Simulation summary

crystal & space group & method & result \\
\hline
BaOs2P2 & I4/mmm & linear response in PBEsol & electron-phonon coupling λ 0.28 \\
rhombohedral NaGeP & R3m, #160 & r2SCAN+rVV10 & formation energy -0.34 eV per atom \\
monoclinic NbOBrCl & C2, #5 & vdW-DF-cx & volume 21.6 Å³ per atom \\
trigonal SrTh$_2$N$_2$F$_4$ & P-3m1, #164 & r2SCAN, of the electrons alone & refractive index 1.968; birefringence 0.270 \\
tetragonal CaThV$_2$O$_8$ & I-4m2, #119 & DFT (r2SCAN) & density 4.90 g/cm³; energy above competing phases -64 meV/atom; cohesive energy 6.58 eV/atom \\
monoclinic LiMoO$_3$F & C2/m, #12 & HSE06, of the electrons alone, at long wavelengths & birefringence 0.278; refractive index 1.750 \\
Al4CO4 & I-4 & an optimally tuned hybrid & calculated band gap 5.66 eV \\
monoclinic tellurium dioxide (TeO$_2$) & P2$_1$/c, #14 & DFT (r2SCAN) & electron effective mass 0.70 electron masses \\